[DD-r2SCAN] β-Ga2O3 (C2/m, no. 12), N atom occupying an O lattice site complexed with a N atom occupying an O lattice site, in its lowest form at each charge (remark: not checked against measurements): lowest principal elastic dipole moment at charge +2 and E_F = E_v (positive sign: defect expands the lattice) = -1.5 eV, median eigenvalue of P_ij for q = +2 and E_F = E_v (positive = lattice expansion) = 10.9 eV, highest elastic dipole principal value for the defect with charge +2, Fermi level at the top of the valence band (expansion positive) = 15.6 eV
[r2SCAN-D4//ωB97X-D3(BJ)] the gas-phase dissociation Ca(allyl)2 → Ca(allyl) + allyl (remark: not checked against measurements): dissociation energy at 0 K = 2.43 eV
[r2SCAN with HSE06 band edges] β-Si3N4 (P63/m), Na on Si's site (remark: the host's gap may be too narrow): (0/−1) CTL above the VBM = 1.28 eV, (0/−1) CTL below the CBM = 4.49 eV, (−1/−2) CTL above the VBM = 1.86 eV, (−1/−2) CTL below the CBM = 3.91 eV
[r2SCAN+rVV10] acetylacetone (enol) adsorbed on fluorinated bixbyite In2O3(111), with 3.4 bridging F per nm², coverage 0.56 per nm², intact (remark: not checked against measurements; at best metastable, as a reacted form is lower in r2SCAN+rVV10; a bond of the surface opens): binding energy to the surface (negative if bound) = -1.76 eV
[r²SCAN] non-polar orthorhombic (Pbcn) HfO2 with Ce on 6.25% of the cation sites, with the dopants filling adjacent cation planes in turn, normal to the polar phase's b axis, stress-free, Hf30Ce2O64 cell: minimum pseudocubic lattice parameter = 4.942 Å, second-longest pseudocubic lattice parameter = 5.240 Å, longest cell edge in the pseudocubic setting = 5.742 Å
[PBEsol + Boltzmann transport with electron-phonon scattering] L12 ZrRh3 (remark: the same calculation in r2SCAN missed its lab check): resistivity due to electron-phonon scattering at 295 K = 11.3 μΩ-cm, electron mean free path at 295 K, ρλ/ρ_ph = 6.26 nm
[DD-r2SCAN] m-HfO2, Zr atom occupying a Hf lattice site, net spin 0 μB at charge 0 and 1 μB at charge -1 (remark: such values missed their lab check): Franck–Condon energy E_FC in final charge state 0, from the ground-state geometry of initial charge state -1 = 0.96 eV, Huang–Rhys S of the final charge state 0 after a vertical transition at the geometry of charge state -1 = 19, effective phonon energy ħΩ in charge state 0, along the 0/-1 configuration coordinate = 42 meV, effective phonon energy ħΩ in charge state -1, along the 0/-1 configuration coordinate = 38 meV
[optB88-vdW//rev-vdW-DF2] reaction Co(iPr-amd)* → Co* + iPr-amd* on Co(0001), iPr-amd: N,N'-diisopropylacetamidinate (remark: the same calculation in rev-vdW-DF2 missed its lab check): energy barrier for the surface reaction from the adsorbed initial state = 0.57 eV
[ωB97M-V/SMD//B3LYP-D4] second intermediate in the aqueous cleavage of the Sn-O bond of Sn(OH)3-OSn(OH)2CH3 (a cluster model of a tin-oxo resist) by HF with H3O⁺, 3 further explicit waters, etchant at 1 mol/L, its parts already together, a path on which the metal first binds the new group; at this point: with the bond whole and a new group other than water on the metal: bond order (Wiberg) of the Sn–O linkage to the departing fragment = 0.33, IAO atomic charge at the Sn centre = 2.00 e, leaving O atom charge (IAO) = -0.84 e, Sn-F Wiberg bond order (new bond) = 0.47
[r2SCAN+rVV10] clean (110) facet of Mo, reaction MoO2Cl2 → MoO2Cl2* (between the inhibitors) at a full inhibitor layer of ethanethiol (bound by EtSH → C2H5S* + ½ H2; 5.9 per nm²), 1.54 nm² cell (remark: not checked against measurements; the adsorbed precursor is ionized, so this holds only at about one per cell; the inhibitors move aside, over an unknown barrier; the top may be a constrained point on the way into the layer): barrier height measured from the adsorbed state = 0.77 eV
[LAK on r2SCAN geometries] low-density a-InGaZnO4 (ρ = 5.24 g/cm³), Ga atom (bonded to 4 O at 1.79 to 1.91 Å), defect-free, quenched sample 8 (remark: such values missed their lab check; a learned potential made the glass): gallium-71 quadrupolar coupling C_Q = -22.1 MHz
[HSE06 on r2SCAN+rVV10 geometries] free-standing wurtzite (P6_3mc) AlN(10-10) slab with 3 cation layers, bare (remark: this method missed its lab check; it may have no barrier to the lower form; only metastable; the k-mesh can miss a band edge): IE from the bulk valence band edge (two-face mean) = 6.75 eV
[r2SCAN+rVV10//rev-vdW-DF2] reaction RuO(EtCp)* → Ru(EtCp)* + O* on Ru(10-15) (remark: the same calculation in rev-vdW-DF2 missed its lab check): energy barrier for the surface reaction from the adsorbed initial state = 0.60 eV
[HSE06 on r2SCAN geometries] amorphous In-Ga-O with In:Ga = 3:1, Ga atom (neighbours O at 1.83, 1.84 and 1.84 Å; nearest metal Ga at 2.92 Å; 1.72 Å from the defect) with the most spin in its sphere at an O vacancy (charge +1; the missing O was bonded to 1 In and 2 Ga; nearest metals Ga at 1.7 Å, Ga at 2.2 Å, In at 2.2 Å, In at 3.2 Å and Ga at 3.2 Å) (remark: a learned potential made the glass; this form is never the stable one in HSE06): integrated s spin density within the atom's PAW sphere = 0.087 electrons, p spin population ρ_p inside the atom's PAW sphere = 0.108 electrons, d-projected spin population within the atomic PAW sphere = 0.011 electrons
[LAK + Boltzmann transport with a constant mean free path] monoclinic Mo2As3 (C2/m, no. 12), r2SCAN structure, axes b < c < a (remark: the same calculation in r2SCAN missed its lab check; so anisotropic that a polycrystal's value can lie far from the mean): Hall carrier concentration n_H at 295 K (from the magnitude of the mean R_H) = 0.987 ×10²² cm⁻³, Hall-effect mobility at 295 K per nm of carrier mean free path = 1.74 cm² V⁻¹ s⁻¹
[rev-vdW-DF2 on r2SCAN+rVV10 geometries] one Rh atom on free-standing graphene with a divacancy whose 4 rim atoms are replaced by N (remark: the same calculation in r2SCAN+rVV10 missed its lab check): adsorption energy at the most stable site, relative to the isolated atom (positive = bound) = 7.54 eV, relative energy of the deepest site (zero: adatom on pristine sheet) = -5.77 eV
[r²SCAN] α-quartz SiO2 (P3221), P on Si's site next to a vacancy of O, charge +1, C1 symmetry: ⟨d(P–O)⟩ over 3 O neighbors of the defect P = 1.555 Å, total spin moment m_spin = 0 Bohr magnetons
[HSE] Si-I, Mn interstitial, charge 0, spin 3/2, about C3v symmetry, nucleus: Si with 4 Si at 2.35 to 2.36 Å, 4.5 Å from the atom with the most spin, mean of 6 alike (remark: the isotropic part lacks core polarization): isotropic hyperfine constant a(²⁹Si) = 6.12 MHz, A_dip(²⁹Si) (A∥ = A_iso + 2A_dip) = -0.25 MHz
[r2SCAN+rVV10] gaseous trimethyl(pyrrolidino)silane (SiMe3(NC4H8)), C atom (bonded to 2 H and 2 C; one of 2 alike), isolated molecule: length of the C–H bond = 1.09 Å, bond length d(C-C) = 1.53 Å
[rev-vdW-DF2] reaction W((CH3)3CN)2(N(CH3)2)2* → W((CH3)3CN)2(N(CH3)2)* + N(CH3)2* on W(110) (remark: this method missed its lab check): energy barrier for the surface reaction from the adsorbed initial state = 0.19 eV, apparent activation energy relative to the gas-phase reactant = -4.38 eV
[r2SCAN-D4//ωB97X-D3(BJ)] gas-phase dissociative electron attachment e⁻ + Rh(allyl)3 → Rh(allyl)2⁻ + allyl (remark: not checked against measurements): reaction threshold energy from thermochemistry at 0 K = 0.47 eV
[r²SCAN] trigonal V2N (P-31m, no. 162), H interstitial migration, at the highest saddle for diffusion in three dimensions, H next to 4 V and 3 N: nearest H–V separation = 1.65 Å, nearest H–N separation = 1.97 Å, shortest distance from H to any V site of the undistorted host lattice = 1.61 Å, jump length λ of the hydrogen atom = 2.60 Å
[r2SCAN with HSE06 band edges] orthorhombic Ta3N5, Ti atom occupying a Ta lattice site, on the 4c site with 6 N neighbours at a mean 2.08 Å, with the pure elements as reservoirs (remark: not checked against measurements): defect formation enthalpy with the Fermi energy at midgap = 0.33 eV, stable charge state q at midgap E_F = -1 e
[r2SCAN+rVV10 on rev-vdW-DF2 geometries] pristine (101) face of TiO2 in the anatase structure, ordered monolayer of the carboxylic acid C19H38O2 (R-COOH → RCOO* + H*, R = octadecyl, H* on a surface anion) (remark: not checked against measurements; a small difference, which magnifies errors): incremental reaction energy per added molecule (2.58 → 3.45 nm⁻², negative if exothermic) = -2.9 eV, incremental reaction energy per added molecule (3.45 → 5.17 nm⁻², negative if exothermic) = -2.6 eV